First-principles data

When Ta(NMe2)5 adsorbed on bare Al(111) (coverage 0.91 per nm², intact) is calculated with r2SCAN+rVV10, the shortest nonbonded distance from H of the adsorbed species to Al of the substrate surface is 2.78 Å, the largest change in tantalum-nitrogen bond length on adsorption is 0.011 Å and the largest change in carbon-hydrogen bond length on adsorption is 0.011 Å.